Calculated properties

crystal	space group	case	theory	remark	result
amorphous InGaZnO4	-	O atom (bonded to 1 In, 1 Ga and 2 Zn; 3.21 Å from the defect) at an O vacancy (charge +2; the missing O was bonded to 2 Ga and 1 Zn; nearest metals Ga at 2.1 Å, Zn at 2.2 Å, Ga at 2.6 Å, Zn at 3.0 Å and In at 3.2 Å)	LAK on r2SCAN geometries	such values missed their lab check; a learned potential made the glass	¹⁷O quadrupole coupling constant (C_Q) -2.66 MHz
bare W(100)	-	one impact of a neutral 15 eV He atom, incident along the normal, on a line that passes 1.41 Å from W at the top and 1.74 Å from W at the top, slab at 0 K, depths below the host's highest atom, negative above it	r2SCAN molecular dynamics	one trajectory, not a mean	nearest-neighbor distance of the projectile at t = 0.5 fs 3.52 Å; nearest-neighbor distance of the projectile at t = 2.9 fs 2.93 Å; nearest-neighbor distance of the projectile at t = 5.4 fs 2.38 Å; nearest-neighbor distance of the projectile at t = 7.8 fs 1.90 Å; nearest-neighbor distance of the projectile at t = 10.5 fs 1.55 Å; nearest-neighbor distance of the projectile at t = 13.5 fs 1.53 Å
AlFI2 on Al-terminated Al3Ti(110)	-	-	optB88-vdW//rev-vdW-DF2	the same calculation in rev-vdW-DF2 missed its lab check	chemisorption or physisorption energy (negative if bound) -2.38 eV; energy of formation from Al(s), HF(g), HI(g) and H2(g) -5.69 eV
polar orthorhombic (Pca21) Hf0.5Zr0.5O2	-	clamped to the polar phase's (001) plane at -3% biaxial strain, in its own lowest orientation, one quasi-random Hf16Zr16O64 cell	r2SCAN+rVV10	-	Q_Bader(Hf), mean 2.73 e; Q_Bader(Zr), mean 2.69 e; Q_Bader(O), mean -1.35 e
HBr adsorbed on the Mo(110) surface precovered with 6.2 × 10^14 I atoms/cm²	-	A = 1.12 nm²	optB88-vdW//rev-vdW-DF2	the same calculation in rev-vdW-DF2 missed its lab check on clean surfaces	chemisorption or physisorption energy (negative if bound) -0.27 eV; adsorption energy relative to that on the clean surface (positive = destabilized) 0.24 eV
monoclinic hafnium dioxide	-	arsenic incorporated on the oxygen sublattice, oxygen site having 3 hafnium neighbours, mean distance 2.08 Å, excess of spin-up over spin-down worth 1 μB at charge +2 and 0 μB at charge +1, charge +1 relaxed to a metastable form	DFT (r2SCAN)	it has rearranged away from the named sites; one charge is never the lowest (negative U); the host also self-traps holes; such barriers missed their lab check, and real ones can be far lower	hole capture barrier E_b (classical, CCD, initial charge state q = +1) 0.43 eV; Marcus-theory energy barrier to hole capture, initial charge +1 0.37 eV
bare RuAl(110)	-	N atom (in C2H7NSi; bonded to 2 C and Si, and to Al of the surface) of reacted SiH3(NMe2) (split into C2H7NSi (on Al and Ru) and 2 × H (on Ru)), coverage 1.00 per nm²	r2SCAN+rVV10	other products may be lower	N-C bond distance 1.47 Å; N-Si bond distance 1.85 Å; nitrogen–aluminum bond distance to the surface 2.12 Å; vertical position with respect to the top non-H surface atom prior to adsorption 2.3 Å
OH-covered β-Ga2O3(010) (terminal hydroxyl density 5.8 nm⁻², bridging hydroxyl density 5.8 nm⁻²)	-	C atom (in C2H6Ga; bonded to 3 H and Ga; one of 2 alike) of the adsorbed product of the step O-H* + GaMe3 → O-GaMe2* + CH4, adsorbed at an areal density of 0.73/nm²	r2SCAN+rVV10	the product may have lower forms	minimum bond distance r_min(C–H) 1.09 Å; maximum bond distance r_max(C–H) 1.10 Å; C-Ga bond distance 1.96 Å; vertical position with respect to the top non-H surface atom prior to adsorption 0.6 Å
half-Heusler MgPtSb	F-43m	(110) single crystal, transport along [1-10], fully diffuse surface scattering (p = 0)	r2SCAN + a Boltzmann size-effect model	not checked against measurements; its bulk resistivity comes from a calculation that missed its lab check	thin-film resistivity at 295 K and 5 nm thickness 20.3 micro-ohm cm; thin-film resistivity at 295 K and 10 nm thickness 16.2 micro-ohm cm; thin-film resistivity at 295 K and 20 nm thickness 13.9 micro-ohm cm
one Ru atom on free-standing monolayer 1T-PtSe2 with one Pt vacancy	-	at the transition state for passing through	r2SCAN+rVV10	-	height above the mid-plane of the sheet 2.19 Å; Q_B(Ru) 0.41 e; Hirshfeld spin moment of Ru 1.73 μB; net magnetic moment (spin) 2 μB; shortest Ru-Se distance 2.25 Å; shortest Ru-Pt distance 2.65 Å
the gas-phase dissociation AlHI → AlI + H	-	-	B2GP-PLYP-D3(BJ)//ωB97X-D3(BJ)	not checked against measurements	BDE at 0 K 1.51 eV
wurtzite GaN	P63mc	B on Ga's site next to a vacancy of Ga, net spin 1 μB at charge -2 and 0 μB at charge -3	hybrid DFT (HSE06)	such energies were too low in their lab check	vertical PL energy, conduction band electron captured by the defect at q = -2 0.19 eV; optical ionization energy (vertical) for electron detrapping from charge -3 1.54 eV; vertical emission energy for radiative capture of a hole by the defect in charge state -3 1.67 eV; vertical photoionization energy for hole emission from charge state -2 3.03 eV